Simulation summary

WSeS in Cm
functional: HSE06+D3(BJ)
remark: doubtful: it includes the strain energy of another functional's geometry
mixing energy relative to WS2 and WSe2 in the R3m structure: 2.218 meV per atom